DFT results

crystal & space group & theory & remark & formation energy from the elements [eV atom⁻¹] \\
\hline
Ru6GeSi2 & P-62m & HSE06 & - & -0.32 \\
V$_{2}$AuC & R$\bar{3}$m, no. 166 & PET-OMat-S (machine-learned potential) & - & -0.41 \\
AlNb$_{2}$MoW$_{2}$ & C2/m, no. 12 & HSE06 & - & 0.01 \\
Hg$_{4}$ZnS$_{4}$Te & Imm2, no. 44 & r2SCAN & - & -0.33 \\
In$_{2}$GaAl$_{2}$N$_{5}$ & R3m, no. 160 & SevenNet-0 (machine-learned potential) & - & -0.56 \\
RbCsSc2Te4 & P-6m2 & rSCAN & doubtful: it includes the strain energy of another functional's geometry & -1.45 \\
K$_{4}$HCl$_{2}$Br & P2/m, no. 10 & PET-OMAD-S+D3(BJ) (machine-learned potential) & - & -1.60 \\
TaV$_{2}$CN$_{2}$ & Cm, no. 8 & r2SCAN & - & -0.94 \\
CdHg3Zn4Se8 & P3m1 & PBEsol & - & -0.45 \\
Na$_{2}$ZrAs$_{2}$ & P$\bar{3}$m1, no. 164 & PBEsol+SOC & - & -0.59 \\
La$_{6}$IrO$_{12}$ & R$\bar{3}$, no. 148 & SevenNet-0 (machine-learned potential) & - & -2.95 \\
Ga2SSe2 & Cc & PBEsol & - & -0.60 \\
AuTlI$_{2}$Br$_{2}$ & C2/c, no. 15 & r²SCAN+rVV10 & - & -0.61 \\
Ba4PC & P2/m & PBEsol & - & -0.14 \\
CGe7 & P3m1 & AM05 & doubtful: it includes the strain energy of another functional's geometry & 0.35 \\
half-Heusler TaCoSn & - & LDA & - & -0.40 \\